We ran HSE06 with spin-orbit coupling on As4CuGeInSn (Pc, No. 7) and found that its offset of the lowest direct bandgap above the fundamental bandgap (HSE06 hybrid functional with spin–orbit interaction) is 0.00 eV and its HSE06 band gap reduction due to spin-orbit coupling is 0.08 eV.

When Cr2O5Re (C2/c, No. 15) is calculated with r2SCANh, the theoretical band gap is 2.26 eV.

When Ba3NiPd5 (Imm2, No. 44) is calculated with PBEsol, the modulus of rigidity (G) is 30 GPa and the elastic modulus (E) is 81 GPa.

When O5TiZn3 (Pca21, No. 29) is calculated with r²SCAN, the heat of formation is -2.14 eV atom⁻¹.

We ran r²SCAN on Co3Si (Fm-3m, No. 225) and found that its mean atomic volume is 10.6 Å3/atom.

When O5TiW (P212121, No. 19) is calculated with r2SCAN+rVV10, the magnetic moment is 0.00 μB/atom.

We ran PBEsol on TcFeCo2 (Cmcm) and found that its maximum atomic magnetic moment μ_max is 0.75 μB, its magnetisation μ0M is 0.00 T, its absolute value of the spin polarization at EF is 0.00 % and its ferromagnetic stabilization energy relative to the lowest competing magnetic order is -9 meV per magnetic atom.

When V3AlBi (Pm) is calculated with r2SCAN+rVV10, the maximum atomic magnetic moment μ_max is 2.07 μB, the magnetisation μ0M is 0.00 T and the absolute value of the spin polarization at EF is 0.00 %.

When LiBe4BN4 (Pmmn) is calculated with r²SCAN, the mean atomic volume is 6.7 Å3/atom.

We ran r²SCAN on AuGaMn2 (Fm-3m, No. 225) and found that its maximum atomic magnetic moment μ_max is 3.99 μB, its magnetisation μ0M is 0.00 T, its absolute value of the spin polarization at EF is 0.00 % and its ferromagnetic stabilization energy relative to the lowest competing magnetic order is -33 meV per magnetic atom.

When O8Ra3Si2Sr (P-3m1, No. 164) is calculated with r²SCAN, the bulk modulus B is 81 GPa.

We ran rev-vdW-DF2 on Ba2Sb2Te3 (R-3m, No. 166) and found that its mean atomic volume is 43.1 Å3/atom.

When N2NiSr2 (I4/mmm, No. 139) is calculated with r²SCAN, the bulk modulus B is 77 GPa.

When omega-titanium is calculated with r²SCAN, the heat of formation is 0.00 eV atom⁻¹.

When Cr3Si8V (P4/mmm, No. 123) is calculated with r²SCAN, the mean atomic volume is 11.8 Å3/atom.

When GaSnV2 (Cmmm, No. 65) is calculated with r²SCAN, the heat of formation is -0.10 eV atom⁻¹.

We ran r²SCAN on ScTiMn4 (R3m) and found that its bulk modulus B is 57 GPa.

We ran r2SCAN+rVV10 on S5TaY2 (P-3, No. 147) and found that its magnetic moment is 0.00 μB/atom.

When Ir2SiSn (Pmmn, No. 59) is calculated with r²SCAN, the density ρ is 13.15 g/cc, the decomposition energy ΔEd (compound minus competing phases) is 2 meV per atom, the cohesive energy (E_coh) is 6.08 eV atom⁻¹ and the density of states at the Fermi level is 0.25 per eV per atom.

We ran r2SCAN+U on FeZrO4 (Pc) and found that its mean atomic volume is 11.7 Å3/atom.

When BiO5Ru (Cc, No. 9) is calculated with r2SCAN+rVV10, the maximum atomic magnetic moment μ_max is 1.05 μB, the magnetisation μ0M is 0.00 T and the ferromagnetic stabilization energy relative to the lowest competing magnetic order is -194.5 meV per magnetic atom.

When CMnMo (P4/mmm, No. 123) is calculated with r²SCAN, the mean atomic volume is 12.1 Å3/atom.

When BeLiP (P63/mmc, No. 194) (type: half-Heusler) is calculated with the RPA on a second structure type (on r2SCAN's orbitals), the RPA relative energy of the half-Heusler phase is 46 meV per atom and the abs(E_RPA − E_RPA(half-Heusler)) is 46 meV per atom.

We ran r2SCAN+rVV10 on BiSe3Y (P21/m, No. 11) (ISPIN = 1) and found that its heat of formation is -1.25 eV atom⁻¹.

We ran r²SCAN on Ca2MoCu (Immm) and found that its heat of formation is 0.00 eV atom⁻¹.

We ran r²SCAN on Mn3FeBe2B4 (Amm2) and found that its mean atomic volume is 7.7 Å3/atom.

We ran r²SCAN on Fe6Ni6Th (P4/nmm, No. 129) and found that its self-consistent r2SCAN anisotropy field is 0.9 T, its magnetic hardness parameter κ (self-consistent r2SCAN) is 0.58, its upper bound on (BH)_max from self-consistent r2SCAN is 382 kJ/m³ and its μ_0M (r2SCAN) is 1.39 T.

When FeNSr (Cmcm, No. 63) is calculated with HSE06, the theoretical direct gap Eg^dir is 0.83 eV.

We ran PBEsol on CrMgN2 (R-3m, No. 166) and found that its mean atomic volume is 8.8 Å3/atom.

We ran r2SCAN+rVV10 on Rb2(NH2)Cl (Cmcm) and found that its heat of formation is -1.05 eV atom⁻¹.

We ran r2SCAN+U on vanadium(III) oxyhydroxide (VO(OH)) (Pc, No. 7) (remark: not an altermagnet) and found that its current spin polarization along the optimal direction is 0.00 %, its maximum altermagnetic splitting ΔE_max is 0.00 eV and its mean altermagnetic band splitting is 0.000 eV.

When MgSc3Si (Cmcm, No. 63) is calculated with r²SCAN (remark: the magnetic order is undecided), the magnetic moment is 0.30 μB/atom.